{"compound": "Ta₂W₂Cu", "space_group": "#139", "method": "PET-OMat-S (machine-learned potential)", "ΔEf [eV atom⁻¹]": 0.1}
{"compound": "InSbTe₃", "space_group": "#156", "method": "HSE06+D3(BJ)", "remark": "doubtful: it includes the strain energy of another functional's geometry", "ΔEf [eV atom⁻¹]": -0.2}
{"compound": "C₅H₁₀F₆N₂O₄S₂", "space_group": "#14", "method": "HSE06+D3(BJ)", "remark": "doubtful: it includes the strain energy of another functional's geometry", "ΔEf [eV atom⁻¹]": -0.8}
{"compound": "FeIrCuZn", "space_group": "#216", "method": "RPA@PBEsol", "remark": "doubtful: it includes the strain energy of another functional's geometry", "ΔEf [eV atom⁻¹]": -0.1}